First-principles data

Task: estimate the PBE+D3(BJ) result for NaNO2 (Imm2).
Answer: calculated energy gap 2.36 eV
When it is measured, the optical gap is 3.14 eV (single crystal, 298 K, approximate, optical absorption edge).

Task: estimate the DFT-PBEsol result for the (10$\bar{1}$0) wurtzite AlP surface (P6$_{3}$mc) (6.7-Å-thick slab) (remark: doubtful: it includes the strain energy of another functional's geometry).
Answer: γ$_{surf}$ 0.86 J m-2

Task: estimate the HSE06@PBE result for YCl$_{3}$ (C2/m).
Answer: calculated minimum vertical band gap 6.202 eV

Q: What does PW91+SOC give for the point defect Zn$_{Al}$ (site 3 of 4) in AgAl (P3m1) (25% Zn-doped)?
A: The average DOS within approximately ±0.4 eV of the Fermi level is 0.316 states/eV per atom.